DFT results

- diamond cubic silicon, C_Si–C_i, charge 0, spin 1, about D2d symmetry, nucleus: Si with 4 Si at 2.35 Å, 5.49 Å from the atom with the most spin, mean of 8 alike: r²SCAN on HSE06 geometries integrated spin magnetization in the atom's Voronoi volume 0.013 electrons
- 4H-silicon carbide (P6_3mc, #186), P_Si–C_i, 4H polytype, charge +1, spin 1, on the hexagonal site of Si, about Cs symmetry, nucleus: P with 4 C at 1.70 to 1.82 Å, part of the defect, 2.61 Å from the atom with the most spin: PBEsol on HSE06 geometries integrated spin magnetization in the atom's Voronoi volume 0.093 electrons